Task: estimate the r2SCAN result for SrCu2O4 (I41/a) (at 300 K).
Answer: lattice thermal conductivity κL in the a direction 14 W m-1 K-1, lattice thermal conductivity κl in the b direction 14 W m-1 K-1 and κL along c 15 W m-1 K-1

Task: estimate the r2SCAN+rVV10 result for Au2BaS4Sn (I222) (at 600 kelvin).
Answer: lattice thermal conductivity 0.62 W m-1 K-1, lattice thermal conductivity κ_pure of isotopically pure material 0.62 W m-1 K-1, lattice thermal conductivity at a crystallite size of 100 nm 0.54 W m-1 K-1, lattice thermal diffusivity αL 0.39 mm²/s, constant-volume volumetric heat capacity ρc_v 1.56 MJ/(m³ K) and anharmonic linewidth/frequency (heat-capacity-weighted, %) 7.4